Simulation summary

Formula & Case & Theory & Remark & Fermi energy, from the orthorhombic HfO2 VBM, at which charge states +4 and +3 are equally stable [eV] \\
\hline
O vacancy with 2 N in place of 2 O beside it near the interface of orthorhombic HfO2(100) on amorphous SiO2 & orthorhombic HfO2 side, distance to interface 1 = 0.3 Å & TASK & one site in one model; includes a wider rearrangement of the stack; the same calculation in HSE06 missed its lab check & 0.08 \\